Computed values

monoclinic K₂SnTe₆U₂ in C2/m; r2SCAN+rVV10; effective electron mass in the a direction 0.98 m0
trigonal AsBr₆CsSn in P312; r2SCAN+rVV10; electron effective mass in the ab plane 0.87 m0; c-axis electron effective mass 1.6 m0
triclinic BiCl₈KMn₂ in P1̄; r2SCAN+U+rVV10; me* (3° from [11̄0]) 1.0 m0; me* (2° from [110]) 4.7 m0; effective mass of electrons at an angle of 2° to the normal of the ab plane 10 m0
Pr4Ga2O9 in P21/c; r²SCAN; me* (4° from a*) 0.50 m0; conduction-band effective mass normal to that direction 0.51 m0
NaMo(SO4)2 in P-3; r2SCAN+U; electron effective mass in the ab plane 6.4 m0
YScTe3 in P21/m; r2SCAN+rVV10; electron effective mass along b 0.44 m0; effective electron mass in the a direction 0.69 m0; conduction-band effective mass normal to the (001) plane 5.7 m0
monoclinic At₂Cl in C2; r2SCAN+rVV10; effective electron mass at 5° to the c direction 0.71 m0; electron effective mass along b 0.74 m0; me* (5° from a*) 6.3 m0
monoclinic K₂O₂STi in C2/c; r²SCAN; effective electron mass at 2° to the c direction 1.1 m0; electron effective mass along b 1.9 m0; me* (2° from a*) 5.3 m0
monoclinic CoCrSe₃Tl in P2₁/m; r²SCAN; electron effective mass along b 1.2 m0; effective electron mass in the a direction 2.7 m0; conduction-band effective mass normal to the (001) plane 12 m0
monoclinic Cl₈RbTl₂U in P2/m; r2SCAN+rVV10; effective electron mass at 9° to the c direction 10 m0; me* (9° from a*) 15 m0
Rb3USn2S6 in C2/m; r2SCAN+rVV10; electron effective mass along b 6.1 m0; effective electron mass in the a direction 14 m0
orthorhombic Br₅Cs₂GeLi in Cmc2₁; r2SCAN+rVV10; effective electron mass in the a direction 0.29 m0; c-axis electron effective mass 2.7 m0
triclinic CdHK₂S₄Sb in P1̄; r2SCAN+rVV10; me* (5° from [110]) 0.58 m0; me* (19° from [11̄1̄]) 2.4 m0; me* (12° from [11̄1]) 5.7 m0
monoclinic La₂O₇SrW in P2₁/c; r²SCAN; me* (6° from a*) 2.8 m0; electron effective mass along b 4.0 m0; effective electron mass at 6° to the c direction 4.5 m0
TlSnIF2 in P21/m; r2SCAN+rVV10; effective mass of electrons in the [101] direction 0.40 m0; electron effective mass along b 0.52 m0; me* (18° from [101̄]) 1.6 m0
Ta3TeI4Cl3 in P3m1; r2SCAN+rVV10; electron effective mass in the ab plane 3.1 m0; c-axis electron effective mass 1.2 m0
orthorhombic Mn₂O₄Sn in Pbam; r2SCAN+U; electron effective mass along b 0.29 m0; c-axis electron effective mass 0.29 m0; effective electron mass in the a direction 0.31 m0
Tl2ZnI4 in P21; r2SCAN+rVV10; effective mass of electrons at an angle of 16° to the normal of the ab plane 0.60 m0; electron effective mass along b 0.85 m0; electron effective mass in a direction tilted 16 degrees from the a axis 0.92 m0
orthorhombic AmCsNb₂O₇ in Pmc2₁; r²SCAN; electron effective mass along b 4.7 m0; c-axis electron effective mass 5.0 m0
monoclinic BiCaNaO₃ in C2/c; r²SCAN; conduction-band effective mass normal to the (001) plane 0.52 m0; electron effective mass along b 0.90 m0; effective electron mass in the a direction 4.8 m0
monoclinic AsBa₆Br₃Rh₂ in C2/m; r2SCAN+rVV10; me* (5° from [101]) 0.83 m0; electron effective mass along b 2.4 m0; me* (8° from [101̄]) 3.1 m0
tetragonal Ba₈H₂OSb₄ in I4/mmm; r2SCAN+rVV10; electron effective mass in the ab plane 0.19 m0; c-axis electron effective mass 1.8 m0
monoclinic I₄NaNp in C2/m; r2SCAN+rVV10; electron effective mass along b 4.8 m0; me* (10° from [101̄]) 31 m0
C11H15N3O2 in C2/c; r2SCAN+rVV10; c-axis electron effective mass 1.4 m0